formula	symmetry	method	result
As₂S₅	Fdd2, No. 43	r2SCAN+rVV10	mean Bader basin volume (As) 22.6 Å³; mean Bader basin volume (S) 28.9 Å³
TlRuO₃	R3̄, No. 148	r2SCAN+rVV10	mean Bader basin volume (Tl) 27.9 Å³; mean Bader basin volume (Ru) 10.1 Å³; mean Bader basin volume (O) 13.3 Å³
SrV3O9	C2221	r2SCAN meta-GGA	mean Bader basin volume (Sr) 17.9 Å³; mean Bader basin volume (V) 7.7 Å³; mean Bader basin volume (O) 18.4 Å³
aravaipaite (Pb₃AlF₉·H₂O)	P1̄, No. 2	r2SCAN meta-GGA	mean Bader basin volume (Pb) 20.4 Å³; mean Bader basin volume (Al) 3.0 Å³; mean Bader basin volume (O) 16.2 Å³; mean Bader basin volume (H) 1.6 Å³; mean Bader basin volume (F) 13.7 Å³
PbBeF₄	Pnma, No. 62	r2SCAN+rVV10	mean Bader basin volume (Pb) 21.4 Å³; mean Bader basin volume (Be) 1.3 Å³; mean Bader basin volume (F) 14.7 Å³
Zr8Sb	I4/mmm	r2SCAN meta-GGA	mean Bader basin volume (Zr) 21.8 Å³; mean Bader basin volume (Sb) 31.0 Å³
Ag3NpI2Br6	C2/m	r2SCAN+U	mean Bader basin volume (Ag) 20.2 Å³; mean Bader basin volume (Np) 19.7 Å³; mean Bader basin volume (I) 42.5 Å³; mean Bader basin volume (Br) 35.9 Å³
Cs2PbMnBr6	P-3m1	r2SCAN+U+rVV10	mean Bader basin volume (Cs) 41.1 Å³; mean Bader basin volume (Pb) 24.5 Å³; mean Bader basin volume (Mn) 12.3 Å³; mean Bader basin volume (Br) 39.4 Å³
V3Rh	Cmcm	r2SCAN meta-GGA	mean Bader basin volume (V) 11.2 Å³; mean Bader basin volume (Rh) 19.1 Å³
Sc₆RuP₂	P6̄2m, No. 189	r2SCAN meta-GGA	mean Bader basin volume (Sc) 12.7 Å³; mean Bader basin volume (Ru) 37.4 Å³; mean Bader basin volume (P) 29.9 Å³
LiH₃F₄	R3̄c, No. 167	r2SCAN meta-GGA	mean Bader basin volume (Li) 3.1 Å³; mean Bader basin volume (H) 0.8 Å³; mean Bader basin volume (F) 14.8 Å³
TbAgSe₂	I4₁md, No. 109	r2SCAN meta-GGA	mean Bader basin volume (Ag) 21.4 Å³; mean Bader basin volume (Tb) 16.7 Å³; mean Bader basin volume (Se) 30.7 Å³
CuC₃N₃H₄Cl	P1̄, No. 2	r2SCAN+rVV10	mean Bader basin volume (Cu) 13.5 Å³; mean Bader basin volume (C) 8.4 Å³; mean Bader basin volume (N) 11.9 Å³; mean Bader basin volume (H) 5.4 Å³; mean Bader basin volume (Cl) 30.1 Å³
BaNiScSe₃	P1̄, No. 2	r2SCAN+rVV10	mean Bader basin volume (Ba) 26.6 Å³; mean Bader basin volume (Ni) 13.4 Å³; mean Bader basin volume (Sc) 10.8 Å³; mean Bader basin volume (Se) 32.1 Å³
HfNiGe2	P4/nmm	r2SCAN meta-GGA	mean Bader basin volume (Hf) 13.8 Å³; mean Bader basin volume (Ni) 12.3 Å³; mean Bader basin volume (Ge) 18.5 Å³
LiMnAlH6	P21/c	r2SCAN meta-GGA	mean Bader basin volume (Li) 3.8 Å³; mean Bader basin volume (Mn) 11.4 Å³; mean Bader basin volume (Al) 4.5 Å³; mean Bader basin volume (H) 8.6 Å³
thortveitite-type Y₂Si₂O₇	-	r2SCAN meta-GGA	mean Bader basin volume (Y) 13.0 Å³; mean Bader basin volume (Si) 2.8 Å³; mean Bader basin volume (O) 16.0 Å³
MgCu₄Ge	F4̄3m, No. 216	r2SCAN meta-GGA	mean Bader basin volume (Mg) 5.7 Å³; mean Bader basin volume (Cu) 13.8 Å³; mean Bader basin volume (Ge) 20.0 Å³
HfOsSi	P6̄2m, No. 189	r2SCAN meta-GGA	mean Bader basin volume (Hf) 12.5 Å³; mean Bader basin volume (Os) 20.1 Å³; mean Bader basin volume (Si) 14.1 Å³
ScRu₄B₄	I4₁/acd, No. 142	r2SCAN meta-GGA	mean Bader basin volume (Sc) 10.4 Å³; mean Bader basin volume (Ru) 14.8 Å³; mean Bader basin volume (B) 7.7 Å³
Na2(SH)(SeH)	Pmc21	r2SCAN meta-GGA	mean Bader basin volume (Na) 11.1 Å³; mean Bader basin volume (H) 9.8 Å³; mean Bader basin volume (Se) 49.3 Å³; mean Bader basin volume (S) 43.9 Å³
Rb2P2S6	Immm	r2SCAN+rVV10	mean Bader basin volume (Rb) 27.2 Å³; mean Bader basin volume (P) 10.2 Å³; mean Bader basin volume (S) 31.8 Å³
La2RhPdP2O2	P-4m2	r2SCAN meta-GGA	mean Bader basin volume (La) 19.5 Å³; mean Bader basin volume (Rh) 17.8 Å³; mean Bader basin volume (Pd) 17.4 Å³; mean Bader basin volume (P) 20.4 Å³; mean Bader basin volume (O) 13.6 Å³
C₂₆H₂₆Cl₄P₂W	P1̄, No. 2	r2SCAN+rVV10	mean Bader basin volume (W) 13.7 Å³; mean Bader basin volume (C) 11.7 Å³; mean Bader basin volume (P) 11.0 Å³; mean Bader basin volume (H) 6.6 Å³; mean Bader basin volume (Cl) 29.8 Å³